Calculated properties

| Compound | Case | Method | Remark | Adsorption energy before reaction (negative if bound) [eV] |
|---|---|---|---|---|
| H-terminated Si(100)-(2×1) (one H per dimer atom) | etch step (*Si)SiBr3 + HBr(g) → *SiH + SiBr4(g) (HBr breaking the last Si-Si back bond; once the site has reacted with 2 HBr), simulation cell of 1.18 nm² | rev-vdW-DF2//r²SCAN+rVV10 | not checked against measurements | -0.22 |